Simulation summary

Q: What does r²SCAN give for AgFe$_{2}$Hf$_{3}$ in P4/mmm?
A: The K$_{0}$ is 132 GPa.

Task: estimate the r²SCAN result for NbURbO$_{6}$ in Imma.
Answer: ΔE$_{hull}$ 31 meV atom⁻¹, cohesive energy 6.27 eV per atom, mass per unit volume 5.44 g/cc and heat of formation with spin-orbit effects included -3.000 eV per atom

Q: What does r²SCAN give for AuIn in Cmcm?
A: The modulus of rigidity is 19.3 GPa, the E-modulus is 53.8 GPa, the lateral contraction ratio ν is 0.39, the mass per unit volume is 12.3 g/cc, the bulk modulus is 78.5 GPa and the A^U is 4.0.

Task: estimate the r²SCAN+rVV10 result for Cd2SiS4 in I-42m.
Answer: ab-plane hole mass 1.1 m₀ and hole effective mass along the c axis 0.72 m₀